Sr2Zn15Ga2 in R-3m; DFT (r2SCAN); mean Bader effective charge QB of Sr 1.29 e; mean Bader effective charge QB of Zn -0.14 e; mean Bader effective charge QB of Ga -0.22 e
CdSn₄(PO₄)₆ in R3̄, no. 148; DFT (r2SCAN); mean Bader effective charge QB of Cd 1.48 e; mean Bader effective charge QB of Sn 2.78 e; mean Bader effective charge QB of P 3.91 e; mean Bader effective charge QB of O -1.50 e
AuInO₂ in P6₃/mmc, no. 194; DFT (r2SCAN); mean Bader effective charge QB of Au 0.41 e; mean Bader effective charge QB of In 1.97 e; mean Bader effective charge QB of O -1.19 e
BaScB₁₂ in Fm3̄m, no. 225; DFT (r2SCAN); mean Bader effective charge QB of Ba 1.38 e; mean Bader effective charge QB of Sc 1.79 e; mean Bader effective charge QB of B -0.26 e
Ba₂GeSb₄S₁₀ in P4₂/mbc, no. 135; r²SCAN+rVV10; mean Bader effective charge QB of Ba 1.54 e; mean Bader effective charge QB of Ge 1.41 e; mean Bader effective charge QB of Sb 1.25 e; mean Bader effective charge QB of S -0.95 e
TiBi₄ in Ibam, no. 72; r²SCAN+rVV10; mean Bader effective charge QB of Ti 0.99 e; mean Bader effective charge QB of Bi -0.25 e
TaS₂ in P6₃/mmc, no. 194; r²SCAN+rVV10; mean Bader effective charge QB of Ta 1.87 e; mean Bader effective charge QB of S -0.93 e
TiTeSe4 in C2/m; r²SCAN+rVV10; mean Bader effective charge QB of Ti 1.74 e; mean Bader effective charge QB of Te 0.93 e; mean Bader effective charge QB of Se -0.67 e
C₁₀H₁₄B₂CdCl₄N₂O₄ in P1̄, no. 2; r²SCAN+rVV10; mean Bader effective charge QB of N -1.37 e; mean Bader effective charge QB of H 0.34 e; mean Bader effective charge QB of Cd 1.23 e; mean Bader effective charge QB of B 2.31 e; mean Bader effective charge QB of C 0.07 e; mean Bader effective charge QB of O -1.45 e
Y₄CoRh₃ in P4/mmm, no. 123; DFT (r2SCAN); mean Bader effective charge QB of Y 1.57 e; mean Bader effective charge QB of Co -1.36 e; mean Bader effective charge QB of Rh -1.64 e
Sr2MnAs2 in Ibam; r²SCAN+rVV10; mean Bader effective charge QB of Sr 1.41 e; mean Bader effective charge QB of Mn 0.70 e; mean Bader effective charge QB of As -1.76 e
La₃Rh₄Ge₄ in I4̄3m, no. 217; DFT (r2SCAN); mean Bader effective charge QB of La 1.45 e; mean Bader effective charge QB of Rh -0.80 e; mean Bader effective charge QB of Ge -0.28 e